With transition-state theory on r2SCAN+rVV10, we obtain for the reaction Hf(NEtMe)4 → Hf(NEtMe)3* + NEtMe* (Hf(NEtMe)4 = tetrakis(ethylmethylamido)hafnium) at a full inhibitor layer of ethanol (bound by EtOH → C2H5O* + ½ H2; 4.7 per nm²) on clean Cu(111) (1.48 nm² periodic slab, gas held at 10 Pa) (remark: not checked against measurements; a product has no bond to the surface, and might desorb; from a constrained structure, not a true saddle; includes a rearrangement of the surface; the inhibitors move aside, over an unknown barrier; with estimated vibrations) a log10 of the net rate per site in s⁻¹, ignoring competing reactions (150 °C) of -11.4, a log10 of the net rate per site in s⁻¹, ignoring competing reactions (250 °C) of -10.3 and a log10 of the net rate per site in s⁻¹, ignoring competing reactions (350 °C) of -9.8.

With transition-state theory on r2SCAN+rVV10, we obtain for the reaction MoO2Cl2 → MoO2Cl* + Cl* on bare Mo(110) (1.12 nm² cell, gas at 10 Pa) (remark: this method missed its lab check on sticking probabilities; a structure isn't fully relaxed; an upper limit; no saddle was found; other bonds change too; the adsorbed molecule has a nearly broken bond) a log10 of the net rate per site in s⁻¹, ignoring competing reactions (150 °C) of 4.3, a log10 of the net rate per site in s⁻¹, ignoring competing reactions (250 °C) of 4.2, a log10 of the net rate per site in s⁻¹, ignoring competing reactions (350 °C) of 4.2 and a log10 of the net rate per site in s⁻¹, ignoring competing reactions (450 °C) of 4.1.

Calculations on the reaction MoCl5 → MoCl5* (between the inhibitors) at a full inhibitor layer of butylamine (bound by BuNH2 → C4H10N* + ½ H2; 6.1 per nm²), less one molecule per cell, on bare W(110) (1.48 nm² cell, gas at 10 Pa) with transition-state theory on rev-vdW-DF2//r2SCAN+rVV10 (remark: not checked against measurements; from a constrained structure, not a true saddle; its electronic state is in doubt; the adsorbed precursor is ionized, so this holds only at about one per cell; the top may be a constrained point on the way into the layer; with estimated vibrations) yield a log10 of the net rate per site in s⁻¹, ignoring competing reactions (250 °C) of 2.7, a log10 of the net rate per site in s⁻¹, ignoring competing reactions (400 °C) of 2.2 and a log10 of the net rate per site in s⁻¹, ignoring competing reactions (550 °C) of 0.9.

Calculations on the reaction pyrrole → NC4H4* + H* (by N-H scission, opening one of the surface's Si-O bonds) on SiOCH, modeled as methylated amorphous SiO₂ with 2.8 Si-CH₃ and 1.4 OH per nm² (1.45 nm² periodic slab, gas held at 10 Pa) with transition-state theory on HSE06-D3(BJ)//r2SCAN+rVV10 (remark: r2SCAN+rVV10 missed its lab check on sticking probabilities; one patch of a glass that a learned potential made; the product can fall back, so it assumes a further step that takes 1 s; the slab may have a lower form; with estimated vibrations) yield a log10 of the net rate per site in s⁻¹, ignoring competing reactions (150 °C) of -26.1, a log10 of the net rate per site in s⁻¹, ignoring competing reactions (250 °C) of -23.6, a log10 of the net rate per site in s⁻¹, ignoring competing reactions (350 °C) of -22.0 and a log10 of the net rate per site in s⁻¹, ignoring competing reactions (450 °C) of -20.8.

Calculations on the reaction N-H* + Ru(tmm)(CO)3 → N-Ru(CO)3(tmm·H)* (Ru(tmm)(CO)3 = tricarbonyl(trimethylenemethane)ruthenium) at a full inhibitor layer of dichlorodimethylsilane (bound by SiMe2Cl2 + H* → SiC2H6Cl* + HCl; 2.6 per nm²) on a-Si₃N₄ with 4.3 NH₂/nm² and 4.3 NH/nm² (1.16 nm² periodic slab, gas held at 10 Pa) with transition-state theory on HSE06-D3(BJ)//r2SCAN+rVV10 (remark: not checked against measurements; from a constrained structure, not a true saddle; its edge-sharing tetrahedra may be unusually reactive; one patch of a glass that a learned potential made; the product can fall back, so it assumes a further step that takes 1 s; the slab has a lower form; with estimated vibrations) yield a log10 of the net rate per site in s⁻¹, ignoring competing reactions (150 °C) of -39.0, a log10 of the net rate per site in s⁻¹, ignoring competing reactions (250 °C) of -34.1 and a log10 of the net rate per site in s⁻¹, ignoring competing reactions (350 °C) of -30.8.

With transition-state theory on r2SCAN+rVV10, we obtain for the reaction O-H* + Hf(MeCp)2Me2 → O-Hf(MeCp)2Me* + CH4 (Hf(MeCp)2Me2 = dimethylbis(methylcyclopentadienyl)hafnium) at a full inhibitor layer of (dimethylamino)trimethylsilane (bound by SiMe3(NMe2) + H* → SiC3H9* + C2H7N; 2.5 per nm²), less one molecule per cell, on amorphous HfO₂ surface bearing 6.7 OH groups per nm² (1.19 nm² periodic slab, gas held at 10 Pa) (remark: not checked against measurements; one patch of a glass that a learned potential made; other bonds change too; with estimated vibrations) a log10 of the net rate per site in s⁻¹, ignoring competing reactions (150 °C) of -7.6, a log10 of the net rate per site in s⁻¹, ignoring competing reactions (250 °C) of -6.7 and a log10 of the net rate per site in s⁻¹, ignoring competing reactions (350 °C) of -6.1.

With transition-state theory on ωB97M-V//r2SCAN+rVV10, we obtain for the reaction O-H* + APTES → O-Si(OEt)2(C3H8N)* + EtOH (APTES = (3-aminopropyl)triethoxysilane) on amorphous Al₂O₃ surface bearing 7.2 OH groups per nm² (1.11 nm² periodic slab, gas held at 10 Pa) (remark: r2SCAN+rVV10 missed its lab check on sticking probabilities; crowded by its periodic images; one patch of a glass that a learned potential made; the slab has a lower form) a log10 of the net rate per site in s⁻¹, ignoring competing reactions (150 °C) of -3.4, a log10 of the net rate per site in s⁻¹, ignoring competing reactions (250 °C) of -0.5, a log10 of the net rate per site in s⁻¹, ignoring competing reactions (350 °C) of 1.5 and a log10 of the net rate per site in s⁻¹, ignoring competing reactions (450 °C) of 1.6.

Calculations on the reaction CoCp(CO)2 → Co(C5H5)(CO)* + CO* (CoCp(CO)2 = dicarbonyl(cyclopentadienyl)cobalt) at a full inhibitor layer of bis(dimethylamino)dimethylsilane (bound by SiMe2(NMe2)2 → SiC6H17N2* + ½ H2; 1.9 per nm²), less one molecule per cell, on bare Ru(0001) (1.57 nm² cell, gas at 10 Pa) with transition-state theory on r2SCAN+rVV10 (remark: not checked against measurements; from a constrained structure, not a true saddle; the product can fall back, so it assumes a further step that takes 1 s; with estimated vibrations) yield a log10 of the net rate per site in s⁻¹, ignoring competing reactions (150 °C) of 4.0, a log10 of the net rate per site in s⁻¹, ignoring competing reactions (250 °C) of 3.5 and a log10 of the net rate per site in s⁻¹, ignoring competing reactions (350 °C) of 3.0.

Calculations on the reaction O-[C3H9Si]* + HfCl4 → O-HfCl3* + [C3H9Si]Cl at a full inhibitor layer of (dimethylamino)trimethylsilane (bound by SiMe3(NMe2) + H* → SiC3H9* + C2H7N; 2.5 per nm²) on amorphous Si₂N₂O surface terminated with 1.7 NH₂, 3.4 OH and 3.4 NH groups per nm² (1.18 nm² periodic slab, gas held at 10 Pa) with transition-state theory on rev-vdW-DF2//r2SCAN+rVV10 (remark: not checked against measurements; its edge-sharing tetrahedra may be unusually reactive; one patch of a glass that a learned potential made; the slab has a lower form; with estimated vibrations) yield a log10 of the net rate per site in s⁻¹, ignoring competing reactions (150 °C) of -21.0, a log10 of the net rate per site in s⁻¹, ignoring competing reactions (250 °C) of -17.2 and a log10 of the net rate per site in s⁻¹, ignoring competing reactions (350 °C) of -14.7.

Calculations on the reaction O-H* + Hf(NMe2)4 → O-Hf(NMe2)3* + HNMe2 (Hf(NMe2)4 = tetrakis(dimethylamido)hafnium) at a full inhibitor layer of (dimethylamino)trimethylsilane (bound by SiMe3(NMe2) + H* → SiC3H9* + C2H7N; 3.9 per nm²) on amorphous Ta₂O₅ surface bearing 4.7 OH groups per nm² (1.27 nm² periodic slab, gas held at 10 Pa) with transition-state theory on optB88-vdW//r2SCAN+rVV10 (remark: not checked against measurements; from a constrained structure, not a true saddle; one patch of a glass that a learned potential made; the final products' energy is unknown; the slab has a lower form; with estimated vibrations) yield a log10 of the net rate per site in s⁻¹, ignoring competing reactions (150 °C) of -64.1, a log10 of the net rate per site in s⁻¹, ignoring competing reactions (250 °C) of -53.1 and a log10 of the net rate per site in s⁻¹, ignoring competing reactions (350 °C) of -45.7.

Calculations on the reaction Hf(NMe2)4 → Hf(NMe2)3* + NMe2* (Hf(NMe2)4 = tetrakis(dimethylamido)hafnium) at a full inhibitor layer of 3-hexyne (bound by hexyne → C6H9* + H*; 2.6 per nm²) on bare (001) face of TiSi₂ in the C54 structure (Strukturbericht notation) (1.57 nm² periodic slab, gas held at 10 Pa) with transition-state theory on optB88-vdW//r2SCAN+rVV10 (remark: not checked against measurements; the product can fall back, so it assumes a further step that takes 1 s; the slab has a lower form; with estimated vibrations) yield a log10 of the net rate per site in s⁻¹, ignoring competing reactions (150 °C) of -36.3, a log10 of the net rate per site in s⁻¹, ignoring competing reactions (250 °C) of -33.0 and a log10 of the net rate per site in s⁻¹, ignoring competing reactions (350 °C) of -30.7.

Calculations on the reaction HfCl4 → HfCl3* + Cl* at a full inhibitor layer of bis(dimethylamino)dimethylsilane (bound by SiMe2(NMe2)2 → SiC6H17N2* + ½ H2; 0.7 per nm²) on clean Co(0001) (1.47 nm² periodic slab, gas held at 10 Pa) with transition-state theory on optB88-vdW//r2SCAN+rVV10 (remark: not checked against measurements; the product can fall back, so it assumes a further step that takes 1 s; with estimated vibrations) yield a log10 of the net rate per site in s⁻¹, ignoring competing reactions (150 °C) of 1.4, a log10 of the net rate per site in s⁻¹, ignoring competing reactions (250 °C) of 1.3 and a log10 of the net rate per site in s⁻¹, ignoring competing reactions (350 °C) of 1.3.

With transition-state theory on optB88-vdW//r2SCAN+rVV10, we obtain for the reaction Ru(EtCp)(dmpd) → Ru(EtCp)* + dmpd* (Ru(EtCp)(dmpd) = (2,4-dimethylpentadienyl)(ethylcyclopentadienyl)ruthenium) at a full inhibitor layer of butanethiol (bound by BuSH → C4H9S* + ½ H2; 5.6 per nm²) on clean (100) surface of TiN (1.78 nm² periodic slab, gas held at 10 Pa) (remark: not checked against measurements; a surface atom is drawn up, over an unknown barrier; from a constrained structure, not a true saddle; its electronic state is in doubt; the final products' energy is unknown; the inhibitors move aside, over an unknown barrier; the reference layer relaxed to a lower form; the top may be a constrained point on the way into the layer; with estimated vibrations) a log10 of the net rate per site in s⁻¹, ignoring competing reactions (150 °C) of -92.5, a log10 of the net rate per site in s⁻¹, ignoring competing reactions (250 °C) of -75.1 and a log10 of the net rate per site in s⁻¹, ignoring competing reactions (350 °C) of -63.2.

Calculations on the reaction O-H* + HfCp(OMe)3 → O-Hf(C5H5)(OMe)2* + MeOH (HfCp(OMe)3 = (cyclopentadienyl)trimethoxohafnium) on Cu2O(100) with 5.6 bridging OH per nm² (a model of copper's native oxide) (1.43 nm² cell, gas at 10 Pa) with transition-state theory on rev-vdW-DF2//r2SCAN+rVV10 (remark: this method missed its lab check on sticking probabilities) yield a log10 of the net rate per site in s⁻¹, ignoring competing reactions (150 °C) of 4.1, a log10 of the net rate per site in s⁻¹, ignoring competing reactions (250 °C) of 3.2, a log10 of the net rate per site in s⁻¹, ignoring competing reactions (350 °C) of 2.0 and a log10 of the net rate per site in s⁻¹, ignoring competing reactions (450 °C) of 1.2.

With transition-state theory on rev-vdW-DF2//r2SCAN+rVV10, we obtain for the reaction O-H* + Ru(tmm)(CO)3 → O-Ru(CO)3(tmm·H)* (Ru(tmm)(CO)3 = tricarbonyl(trimethylenemethane)ruthenium) at a full inhibitor layer of aniline (bound by aniline + OH* → C6H6N* + H2O; 2.3 per nm²), less one molecule per cell, on hydroxylated monoclinic ZrO₂ (1̄11) surface with a bridging OH density of 4.5 nm⁻² (1.33 nm² periodic slab, gas held at 10 Pa) (remark: not checked against measurements; other bonds change too; the product can fall back, so it assumes a further step that takes 1 s; with estimated vibrations) a log10 of the net rate per site in s⁻¹, ignoring competing reactions (150 °C) of -13.9, a log10 of the net rate per site in s⁻¹, ignoring competing reactions (250 °C) of -13.8 and a log10 of the net rate per site in s⁻¹, ignoring competing reactions (350 °C) of -13.7.

With transition-state theory on rev-vdW-DF2//r2SCAN+rVV10, we obtain for the reaction O-H* + RuO4 → O-RuO3(OH)* on hydroxylated w-ZnO(0001) with 5.6 bridging OH nm⁻² (1.08 nm² periodic slab, gas held at 10 Pa) (remark: this method missed its lab check on sticking probabilities; a higher saddle may lie on the way; includes a rearrangement of the surface; other bonds change too; the path was followed in a higher electronic state; the polar slab has an unscreened field; the product can fall back, so it assumes a further step that takes 1 s) a log10 of the net rate per site in s⁻¹, ignoring competing reactions (150 °C) of -3.9, a log10 of the net rate per site in s⁻¹, ignoring competing reactions (250 °C) of -5.5, a log10 of the net rate per site in s⁻¹, ignoring competing reactions (350 °C) of -6.6 and a log10 of the net rate per site in s⁻¹, ignoring competing reactions (450 °C) of -7.4.